{"compound": "HgVSe2S", "system": "freestanding sheet, at the lattice parameters of HgPSe2S", "method": "PBEsol", "effective mass of electrons [m_e]": 0.75}
{"compound": "La2GeCl2", "space_group": "No. 166", "method": "LDA (VWN)", "effective mass of electrons [m_e]": 0.34}
{"compound": "Sc2Ge2Se5", "space_group": "No. 164", "method": "LDA (VWN)", "effective mass of electrons [m_e]": 0.22}
{"compound": "LaBiAl2O6", "space_group": "I-42m", "method": "PBEsol", "effective mass of electrons [m_e]": 0.30}
{"compound": "Ba2ZrSnO6", "space_group": "No. 123", "system": "(001)-plane biaxial strain: +2.4%", "method": "mBJ", "effective mass of electrons [m_e]": 0.34}
{"compound": "Ba2TiSnO6", "space_group": "P4/mmm", "system": "+1.5% uniaxial strain along [110]", "method": "PBE", "effective mass of electrons [m_e]": 0.70}
{"compound": "TiSiC2", "space_group": "No. 156", "method": "GLLB-SC", "effective mass of electrons [m_e]": 1.01}
{"compound": "ordered Cs0.5Na0.5F", "space_group": "No. 123", "method": "PBE", "effective mass of electrons [m_e]": 0.54}
{"compound": "Cd5MgS6", "space_group": "No. 8", "method": "PBE+D3", "effective mass of electrons [m_e]": 0.15}
{"compound": "ordered InGa0.5Al0.5O3", "space_group": "No. 8", "system": "+4.5% biaxial strain parallel to (001), zero out-of-plane strain", "method": "PBEsol", "effective mass of electrons [m_e]": 0.18}
{"compound": "ordered Sn0.25Ge0.5Si0.25O2", "space_group": "No. 12", "system": "(001)-plane biaxial strain: -1.5%", "method": "LDA", "effective mass of electrons [m_e]": 0.30}
{"compound": "In2BN3", "space_group": "No. 186", "method": "PBEsol", "effective mass of electrons [m_e]": 0.08}